* 3C-SiC, Al_Si-B_Si pair, 3C polytype, charge -1, Cs symmetry, local vibrational mode: the highest of 2, mainly a stretch of C-B, in a phonon gap: r2SCAN fraction of the mode's kinetic energy on a C atom 1.73 Å from the defect's B atom 0.51, mode kinetic energy fraction on the defect B 0.15, fraction of the mode's kinetic energy on a C atom 1.68 Å from the defect's B atom 0.05, fraction of the mode's kinetic energy on a C atom 1.74 Å from the defect's B atom 0.03
* clean CoSi₂(111) surface with Si–Co–Si trilayer termination, C atom (bonded to 3 H and N; one of 2 alike) of intact adsorbed SiH3(NMe2), coverage = 0.91/nm2: PBEsol ΔSCF on r2SCAN+rVV10 geometries (remark: not checked against measurements; at best metastable, as a reacted form is lower) core-level C 1s binding-energy shift (relative to C bonded to 3 H and N in gaseous SiH3(NMe2), after adding the adsorbate-free surface's work function) -0.59 eV
* (Mg, Ti) co-doped layered hexagonal GaN with 16.7% Mg and 16.7% Ti on the cation sites, layers held flat, +2% biaxial strain relative to the wurtzite phase's (0001) plane, one Ga₃₂Mg₈Ti₈N₄₈ SQS cell: HSE06 on r2SCAN+rVV10 geometries (remark: not checked against measurements) energy above the wurtzite film 279.4 meV per formula unit
* zinc-blende CdTe in F-43m, Cl on Te's site next to interstitial H, charge 0, Cs symmetry, local vibrational mode: the highest of 4, an asymmetric Cd-H-Cd stretch: r2SCAN (remark: rough, as the stretch pulls hard on its neighbours) Δω_harm (H→D at the defect) -419.1 cm^-1, ν(H)/ν(D) (harmonic, H → D at the defect) 1.411
* amorphous indium-zinc oxide (2:1 In:Zn), O atom (bonded to 3 In; 3.17 Å from the defect) at two interstitial H from a split H2 (charge 0; as one H on metal and a hydroxyl; the metals nearest to either H are Zn at 1.6 Å, Zn at 1.7 Å, In at 2.6 Å, Zn at 2.6 Å and In at 2.6 Å): HSE06 on r2SCAN geometries (remark: such values missed their lab check; a learned potential made the glass) ¹⁷O quadrupolar coupling constant C_Q 2.86 MHz
* subsurface O interstitial in CoSi(100) (Co/Si termination), oxygen overlayer of 5.1 atoms/nm² (4 per cell), most loosely bound atom at its most stable interstitial site 2.15–4.3 Å deep, others left adsorbed: rev-vdW-DF2 wavenumber ν̃ of the lowest of three localised oxygen vibrations in a static lattice 467 cm^-1, second lowest of the three O normal-mode frequencies in a rigid host 582 cm^-1, frequency ν of the stiffest of the three localized O modes with the host held fixed 602 cm^-1
* the reaction SiIOC(CH3)(CHC(CH3)(O))* → SiOC(CH3)(CHC(CH3)(O))* + I* on Ni/Si-terminated NiSi(010) (axes b < a < c): r2SCAN+rVV10//rev-vdW-DF2 (remark: not checked against measurements) reaction energy for separately adsorbed reactants and products 0.08 eV
* gas-phase oxidative addition WCp2 + NH3 → WH(NH2)Cp2: ωB97M-V//ωB97X-D3(BJ) (remark: this method missed its lab check on transition metals' reaction enthalpies; strong spin-orbit coupling is left out) Δ_rG(200 °C, 1 bar) -28.7 kJ/mol, Δ_rG(300 °C, 1 bar) -13.8 kJ/mol, Δ_rG(400 °C, 1 bar) 0.8 kJ/mol
* oxygen vacancy in amorphous In–Ga–Zn–O (In:Ga:Zn = 3:1:1), sample #6, 168 atoms: r2SCAN + transition-state theory (remark: a learned potential made the glass; not checked against measurements) Arrhenius pre-exponential of the diffusivity as log10(D_0 in cm²/s), q = +2, T = 100–400 °C -1.2
* argutite (GeO₂), vanadium replacing Ge, charge -1, spin 1, about D2h symmetry, nucleus: Ge with 6 O at 1.84 to 1.93 Å, 2.87 Å from the atom with the most spin, mean of 2 alike: HSE06 (remark: the isotropic part lacks core polarization) isotropic hyperfine coupling A_iso of the ⁷³Ge nucleus -13.1 MHz, ⁷³Ge anisotropic hf coupling A_aniso (A∥ = A_iso + 2A_aniso) -0.17 MHz
* Cl-covered Ge(110), neutral S atom on Ge's site, 1.36 nm² cell: r2SCAN+rVV10 (remark: this method missed its lab check; includes a rearrangement of the surface; includes the strain of a crowded layer) segregation energy, 6th atomic layer → 2nd atomic layer (negative = favourable) -1.03 eV, layer-6-to-layer-4 segregation energy, negative values favour segregation -0.17 eV
* AlN, Mg_Al-Zr_Al pair, charge -1, spin 1/2, about Cs symmetry, nucleus: Mg with 4 N at 2.00 to 2.07 Å, part of the defect, 2.94 Å from the atom with the most spin: DD-PBE0 on HSE06 geometries (remark: the isotropic part lacks core polarization) isotropic hyperfine constant a(²⁵Mg) 0.09 MHz, anisotropic ²⁵Mg hyperfine coupling constant b (A∥ = a + 2b) 0.18 MHz
* nitrided SiO₂/4H-SiC (polar faces), O vacancy (charge 0; 4.3 Å into the amorphous SiO2 from the interface at the C face (000-1) of 4H-SiC; nearest its centre are Si at 1.3 Å, Si at 1.4 Å and O at 2.3 Å) in a stack: PBEsol on HSE06 geometries (remark: atoms' shifts narrowly missed their lab check; one small model of the interface) initial-state contribution to the defect-induced Si 2p binding-energy shift of an atom 1.3 Å from the defect's center -0.07 eV, initial-state contribution to the defect-induced Si 2p binding-energy shift of an atom 1.4 Å from the defect's center -0.09 eV, initial-state contribution to the defect-induced O 1s binding-energy shift of an atom 2.3 Å from the defect's center 0.08 eV, initial-state contribution to the defect-induced O 1s binding-energy shift of an atom 2.4 Å from the defect's center 0.09 eV, change in O 1s binding energy on introducing the defect (initial-state model, single atom, lower in value of 2 kinds of site 2.5 Å from the defect centre) -0.02 eV, defect-induced O 1s XPS binding energy shift in the initial-state approximation for the one atom of the higher-valued of 2 types located 2.5 Å from the center of the defect 0.05 eV
* amorphous In-Ga-Zn oxide (In:Ga:Zn = 4:2:3), O atom (neighbours Ga at 1.97 Å (which has 5 O), Zn at 2.06 Å (5 O), In at 2.17 Å (6 O), In at 2.20 Å (5 O)), defect-free, quenched sample 6, 1 eV broadening, energy scale calibrated to ZnO's measured peak: r2SCAN with half a core hole (remark: not checked against measurements; a learned potential made the glass) absolute height of the 1st of 3 peaks in the oxygen K-edge absorption spectrum 1.07 Mb, O K-edge absorption cross section at the 2nd of 3 peaks 0.80 Mb, O K-edge XANES peak cross-section (peak 3 of 3) 0.90 Mb
* alpha-cristobalite SiO₂ (101) surface carrying 4.9 × 10¹⁴ single silanols/cm², band of the Si-O stretch of O bonded to Mg and Si (one mode per cell) at the reacting site after the step Mg-O-H* + HfCl4 → Mg-O-HfCl3* + HCl (earlier: MgCp2 binds at O-H and loses Cp as CpH, then H2O replaces the grafted group's Cp with OH, releasing CpH), lateral cell size 1.6 nm²: PBEsol (remark: such values missed their lab check in r2SCAN+rVV10; the product may have lower forms) harmonic vibrational wavenumber ν̃ 1088 cm^-1
* Si₀.₅Ge₀.₅(001) channel strained to Si with HfO₂/SiO₂ as gate dielectric, O vacancy (charge 0; 2.3 Å into the amorphous SiO2 from the Si0.5Ge0.5/SiO2 interface at the channel's upper face; nearest its centre are Si at 1.2 Å, Si at 1.4 Å and O at 2.2 Å) in a stack: PBEsol on HSE06 geometries (remark: atoms' shifts narrowly missed their lab check; one small model of the interface; the alloy is an ordered stand-in) defect-induced ΔE_B(Si 2p) (initial state, averaged over 2 atoms 3.8 Å from the defect center) 0.07 eV, initial-state contribution to the defect-induced O 1s binding-energy shift of an atom 3.9 Å from the defect's center 0.00 eV
* InP, Se_P-V_In pair, charge -1, spin 1/2, about Cs symmetry, nucleus: In with 4 P at 2.53 to 2.60 Å, 6.39 Å from the atom with the most spin, mean of 2 alike: DD-PBE0 on HSE06 geometries local spin population from Voronoi analysis 0.007 electrons
* reaction Ru(cymene)(tmm)* → Ru(cymene)* + tmm* on Ru(0001) precovered with 7.5 CO per nm², 1.59 nm² cell, cymene: p-cymene, tmm: trimethylenemethane: harmonic transition-state theory on r2SCAN+rVV10//rev-vdW-DF2 (remark: the same calculation in rev-vdW-DF2 missed its lab check on clean surfaces' barriers; the path may rise further; only an estimate, as no saddle converged; may be too fast, as any rise to the separated fragments isn't counted) log10 k_fwd (s⁻¹) at 200 °C 3.7, log10 k_fwd (s⁻¹) at 300 °C 5.1, log10 k_fwd (s⁻¹) at 400 °C 6.1
* antipolar o-ZrO₂ (001) film (Pbca, freestanding, 6 cation layers thick), bare surfaces, (hkl) referred to 10.1 × 5.3 × 5.1 Å, 1 Ti-for-Zr substitution per 53 Å² cell, dopants in the second cation layer: r2SCAN on r2SCAN+rVV10 geometries (remark: the same calculation in r2SCAN+rVV10 missed its lab check; includes a lasting rearrangement of the host) E_seg (vs. middle of the film, negative = favorable) -0.249 eV per Ti
* ordinary-density a-SiO₂ from a bond-switching model, with one extra Ni atom, average of the lowest-energy sites of the cells: r2SCAN (remark: not checked against measurements; the glass is a bond-switching model) trap level E_t − E_v (+2/+1) 1.53 eV, trap level E_t − E_v (+1/0) 3.68 eV, acceptor ionization energy (0/−1) 5.06 eV
* rutile TiO₂ in No. 136, Ni_Ti defect, charge -2, spin 1, about D2h symmetry, nucleus: Ti with 6 O at 1.87 to 2.00 Å, 3.54 Å from the atom with the most spin, mean of 4 alike: DD-PBE0 on HSE06 geometries local spin population from Voronoi analysis 0.011 electrons
* NbAl₃ in No. 139, Ge_Nb defect: RPBE on r2SCAN geometries (remark: not checked against measurements) dissolution energy of Ge with elemental bulk Ge and Nb as reference states 3.76 eV
* elementary step IrH(CO)₄* → Ir(CO)₄* + H* on NH-covered Ir(111) with 5.8 preadsorbed NH per nm², simulation cell of 1.03 nm² in the surface plane: r2SCAN+rVV10//rev-vdW-DF2 (remark: the same calculation in rev-vdW-DF2 missed its lab check on clean surfaces' barriers; the layer rearranges into a higher form than its reference, and a lower one may exist; an adsorbed state may be short-lived) forward activation barrier from the adsorbed reactant 0.14 eV
* Ti₅Si₃ in No. 193, In diffusion by exchange with a vacancy, replacing titanium, with a titanium-site vacancy as its partner: r2SCAN (remark: not checked against measurements) impurity–vacancy binding energy (positive if attractive) 0.30 eV
* ScAl7N8 in Cm, Ca on Sc's site, an ordered alloy: HSE06 (remark: a lower state may be missing; the host's gap may be too narrow; not checked against measurements) acceptor ionization energy (0/−1) 1.33 eV, trap depth E_c − E_t (0/−1) 4.02 eV
* S diffusion along the coincidence interface of Rh(111) with Si-terminated 3C-SiC(111), matched at 4:3 surface cells, rotated by 30°, SiC strained by 0.7% and 0.7%: PBEsol (remark: the same calculation in r2SCAN missed its lab check; an idealized interface) relative energy of substitutional S, referenced to the most stable S state there 0.00 eV, energy difference between the substitutional S–vacancy pair on Rh sites and the most stable state of S there 1.08 eV, relative stability of the S interstitial/interstitialcy (energy above the lowest-energy S state there) 0.78 eV
* H-terminated Ge(111) with one H per top-layer Ge atom, etch step (*Ge)SiF3 + F(g) → *Ge• + SiF4(g) (F• breaking the last Si-Ge back bond, from the Si side), lateral cell area of 1.25 nm²: r2SCAN+rVV10 (remark: this method missed its lab check on barriers; no saddle was found; semilocal DFT tends to lower or remove radicals' barriers) activation energy referenced to the starting configuration of the path 0.00 eV
* a (110) superlattice of perovskite BaTiO3 and BaSnO3, 1 and 1 cation planes in turn, stress-free, space group P4mm, pseudocubic axes a ≤ b: LDA (remark: not checked against measurements) mean Ti polar displacement ⟨u_a⟩ 0.000 Å, average polar shift of Ti in the b direction 0.000 Å, average polar shift of Ti in the c direction 0.162 Å, ionic polarization P_ion (nominal charges) 12.2 μC cm⁻²
* thermal ALD of TiSi on Si-terminated TiSi(210) (axes b < c < a) from TiCpCl3, then SiH3CH3, doses: 10 Pa for 2 s then 100 Pa for 10 s, with 5 s purges: a mean-field microkinetic model on rev-vdW-DF2 (worse than guessing on published processes) (remark: this model missed its lab check; the model has no sink for the precursor's carbon, so any that stays limits growth; some by-products' volatility is assumed; no growth of TiSi, with solid SiC favoured; that may be false, as this functional puts deposition too far uphill) net GPC (Si, 200 °C) 0.00 atoms/nm², net GPC (Ti, 200 °C) 0.00 atoms/nm², net GPC (Si, 300 °C) 0.00 atoms/nm², net GPC (Ti, 300 °C) 0.00 atoms/nm², net GPC (Si, 400 °C) 0.018 atoms/nm², net GPC (Ti, 400 °C) 0.0092 atoms/nm²
* ZnSe, F_Se defect, charge state +1, off-center F, free-carrier scattering neglected: HSE06 (partly with r2SCAN force constants) + T-matrix and Boltzmann transport (remark: the same calculation in r2SCAN missed its lab check on dopants that give free carriers; the defect's scattering is probably a little low) lattice thermal conductivity (LTC) with 1 × 10^17 defects/cm^3 at room temperature 17.5 W/mK, phonon heat conductivity for 1 × 10¹⁸ defects per cubic centimetre at room temperature 17.2 W/mK, k_L (300 K, defect conc. 1e19 cm⁻³) 15.2 W/mK, phononic thermal conductivity at room temperature with 1 × 10²⁰ defects per cubic centimeter 8.89 W/mK, phonon thermal conductivity at room temperature and a defect density of 1 × 10²¹ cm⁻³ 3.45 W/mK
* CHCHCHCHCC* → CCHCHCHCC* + H* on Rh(100): r2SCAN+rVV10//rev-vdW-DF2 (remark: not checked against measurements) reaction energy for separately adsorbed reactants and products -0.10 eV
* gaseous ScCp2H, name: bis(cyclopentadienyl)hydridoscandium: r2SCAN-D4//ωB97X-D3(BJ) (remark: not checked against measurements) vertical ionization potential 8.24 eV, AIE (cation rearranges) 6.76 eV, adiabatic electron affinity (AEA) 0.42 eV, first VDE of the corresponding monoanion 0.44 eV